Calculated properties

unsupported 16-cation-layer (101) slab cleaved from ferroelectric o-HfO2 (Pca21), polar axis along c, clean surfaces, labeled by the as-cut polarization
functional: r²SCAN+rVV10
remark: this method missed its lab check; the film left that phase as it relaxed, and what it became depends on the search; the phase may yet survive in DFT; a lower form may have been missed
cation layer 13–14 spacing change vs. bulk (layer 1 at the positive polar face): -17.1 %
cation layer 14–15 spacing change vs. bulk (layer 1 at the positive polar face): 21.3 %
cation layer 15–16 spacing change vs. bulk (layer 1 at the positive polar face): -28.0 %